Simulation summary

rev-vdW-DF2//r2SCAN+rVV10 run on hydroxylated m-ZrO2(001) (7.5 bridging OH nm⁻²) after exchange of 5.6 OH nm⁻² for F, reaction OH(surface) + HF(g) → F(surface) + H2O(g), 1.07 nm² cell (remark: not checked against measurements) finished: mean differential reaction energy over the range from zero to this coverage = -0.39 eV, mean energy of reaction for raising the coverage from 3.7 per nm² to this value = -0.29 eV
HSE06+D3(BJ)//r2SCAN+rVV10 run on adsorbed bismuth cluster of 4 atoms on single-layer WS2, lowest form found, unreacted with the surface (remark: the same calculation in r2SCAN+rVV10 missed its lab check) finished: energy gain per atom on clustering of isolated adatoms (positive if clustering is favorable) = 1.88 eV, energy released per atom on forming the adsorbed cluster from free gas-phase atoms (positive if exothermic) = 2.40 eV, fragmentation energy into adsorbed clusters of 2 and 2 atoms = 3.26 eV
r2SCAN meta-GGA run on Cu-site P in amorphous Cu50Zr50, mean over sites (remark: a learned potential made the glass) finished: q_Bader(P) = -1.82 e, volume assigned to phosphorus by Bader partitioning of the charge density = 21.3 Å^3, atomic magnetic moment of P = 0 Bohr magnetons, shortest interatomic distance from P = 2.49 Å
HSE06 on r2SCAN geometries run on amorphous In2O3, In atom (bonded to 6 O; 3.95 Å from the defect) at an O vacancy with one H 2.5 Å away (charge -1; as H on metal; the missing O was bonded to 3 In; the metals nearest to the vacant site are In at 1.7 Å, In at 2.0 Å, In at 2.5 Å, In at 3.3 Å and In at 4.0 Å) (remark: such values missed their lab check, which had only other elements; a learned potential made the glass; it may ionize in a larger cell; metals trap two of the electrons, and in HSE06 such forms are almost never as stable as charge +1) finished: ¹¹⁵In C_Q = -188 MHz
r2SCAN+rVV10 run on (001)-oriented LaNiO3/P4mm-PbZr0.5Ti0.5O3/LaNiO3 heterostructure with LaO-terminated electrodes under short-circuit boundary conditions, 17 cation planes thick, ending in (Zr,Ti)O2, ordered alloy, cubic perovskite LaNiO3 strained to fit the film, abrupt single-domain model, at the interface that the polarization points away from (remark: not checked against measurements; the electrode is strained by up to 5.1%) finished: d_int (last cation plane of the film to first plane of the electrode) = 2.09 Å, first-layer buckling of the electrode = 0.07 Å, area-normalized Bader charge of the adjacent half-electrode = 1.95 e/nm², mean O Bader charge (outermost O sites of the film) = -1.33 e, maximum protrusion of film oxygen beyond the film's outermost cations = 0.31 Å
HSE06-D3(BJ)//r2SCAN+rVV10 run on Si(001)-2×1 surface terminated by a top layer of Ge, otherwise free of adsorbates, reaction SbH* → Sb* + H* (decomposition of an adsorbed fragment; the group's H moves to a surface Ge atom that is bonded to its site) bridging neighbouring atoms of two dimers in one row (Ge and Ge), 2.36 nm² cell (remark: not checked against measurements) finished: reaction energy (to the product, at the best site found) = -0.89 eV
PW6B95-D3(BJ)//ωB97X-D3(BJ) run on intermediate formed when Ga(C2H5)3 undergoes gas-phase ligand exchange with Ga(CH3)3 to yield Ga(C2H5)2(CH3) and Ga(C2H5)(CH3)2, singlet, with both the old and the new bonds, off the path (remark: not checked against measurements) finished: H_rel (298 K, separated reactants as zero) = -24.9 kJ/mol
r2SCAN+rVV10 run on clausthalite (PbSe), silver dopant on a lead site finished: Q_Bader(Ag), q = -1 = 0.39 e
r2SCAN meta-GGA run on VN (space group P-6m2), interstitial molybdenum (remark: not checked against measurements; it pushes an atom of V off its site) finished: dissolution energy of Mo, referenced to bulk Mo = 10.72 eV
r2SCAN on HSE06 geometries run on θ-Al2O3, nitrogen dopant on an oxygen site paired with a magnesium dopant on an aluminum site, charge +1, spin 1/2, on the O site with 3 Al at a mean 1.83 Å and the Al site with 6 O at a mean 1.93 Å, about C1 symmetry, nucleus: N with 1 O at 1.38 Å and 2 Al at 1.91 to 2.10 Å, part of the defect and with the most spin finished: quadrupolar coupling constant C_Q for nitrogen-14 = -6.93 MHz, Voronoi spin population of the atom = 0.706 electrons
LC-ωPBE-D3(BJ)/SMD//B3LYP-D4 run on HF/HCl-driven aqueous cleavage of the Si-N bond in the SiO_xN_y model cluster Si(OSiH3)2(NH2)-NHSiH3, 3 further explicit waters, etchant at 1 mol/L, its parts already together, associative path (remark: this method missed its lab check) finished: ΔG(INT3, adduct) vs. separated reactants at 25 °C = -78.0 kJ/mol, ΔG_TS4 relative to the sum of the isolated reactants (Si-N scission, T = 25 °C) = -39.5 kJ/mol, ΔG(separated reactants → product complex) at 25 °C = -100.4 kJ/mol
rev-vdW-DF2 run on SiH3Cl on the Si-terminated RhSi(011) surface (MnP type, axes b < a < c) with a precoverage of 8.8 Cl per nm², 1.58 nm² cell finished: sum of net atomic Bader charges over the adsorbate = 0.00 e, adsorption-induced work function change = 0.18 eV, wavenumber of the stiffest harmonic adsorbate mode = 2194 cm^-1